{"formula": "Ba₄EuPd₃O₁₂", "sg": "C2/m, no. 12", "xc": "r2SCAN", "mean Ba Bader volume [Å3]": 23.2, "mean Eu Bader volume [Å3]": 13.7, "mean Pd Bader volume [Å3]": 10.7, "mean O Bader volume [Å3]": 13.3}
{"formula": "GeO₂", "sg": "Ima2, no. 46", "xc": "r2SCAN", "bulk modulus B [GPa]": 29, "lab value": "GeO2 (rutile, P42/mnm): bulk modulus 257.6 GPa (ultrasonics)"}
{"formula": "Zn4TeSe3", "sg": "R3m", "xc": "r2SCAN+rVV10", "effective hole mass parallel to the ab plane [m_e]": 0.44}
{"formula": "Rb₂BeHfSe₄", "sg": "Fddd, no. 70", "xc": "r2SCAN+rVV10", "splitting of the top two valence bands [eV]": 0.00}